Calculated properties

Compound  Space group  Case  Method  Remark  Result  experimental value
AlB2-type MnB2  P6/mmm  -  hybrid DFT (HSE06)  -  theoretical band gap 0.0 eV  band gap 0 eV (a metal, no gap)
Ti4N2PSe  P-6m2  -  PBEsol+DMFT  -  theoretical band gap 0.0 eV  -
ScAg3As2O8  C2/m  at 6 GPa  DFT (r2SCAN)  -  lowest optical phonon at the zone centre (negative if imaginary) -53.95 cm⁻¹  -
TiSiO4  I-4m2  -  r2SCAN+D3(BJ)-ATM  -  formation energy -3.0 eV/atom  -
Ga2Al2Te5Se  P1  -  DFT (LDA)  -  volume 29 Å³/atom  -
CoPt3Al4  R3  -  PBEsol+SOC  -  density of states within about 0.4 eV of the Fermi level 0.539 states/eV per atom  -
Rb2HfBr4I2  C2/m  -  DFT-PBEsol  -  elastic Debye temperature 81.95 K  -
Cu3AuZn4  P4/mmm  -  DFT-PBEsol  -  bulk modulus 138 GPa  -
TlMgBiBr6  P312  -  LAK  -  volume 36 Å³/atom  -
ZnPt5  C2/m  -  PET-MAD-S 1.6 (machine-learned potential)  -  shear modulus (Hill average) 53.58 GPa; Young's modulus (Hill average) 147.6 GPa; Poisson's ratio (Hill average) 0.378; longitudinal speed of sound in a polycrystal 3.777 km/s; transverse speed of sound in a polycrystal 1.675 km/s; elastic Debye temperature 227.8 K  -
Y4Te3SeF4  Cm  -  DFT-PBEsol  -  hole mass (harmonic mean over directions) 0.293 m_e; shear modulus (Hill average) 24.07 GPa; Young's modulus (Hill average) 64.08 GPa; highest zone-centre vibration of the computed cell 418.6 cm⁻¹; energy of mixing from YSeF and YTeF in the R-3m structure 5.641 meV/atom; Poisson's ratio (Hill average) 0.331  -
CsCaBr2Cl  Cmmm  -  DFT-PBEsol  -  formation energy -2.2 eV/atom  -
ordered PbSe0.75S0.25  Cm  -  DFT-PBEsol  doubtful  lattice constant a 15.35 Å; β of the conventional cell 127.2 °  -
Y3LuB4  Cm  -  hybrid DFT (HSE06)  -  volume 18 Å³/atom  -
Ba2AgCuTe2F2  P-4m2  -  r2SCAN+D3(BJ)-ATM  -  hole mass (harmonic mean over directions) 0.580 m_e  -
δ′-niobium mononitride  P63/mmc  -1.6% uniaxial strain along [0001]  r2SCAN+rVV10  -  density of states within about 0.2 eV of the Fermi level 0.185 states/eV per atom; mean Fermi velocity 4.864 10⁵ m/s; energy relative to the unstrained cell 5.440 meV/atom; uniaxial stress, positive in tension -9.895 GPa  -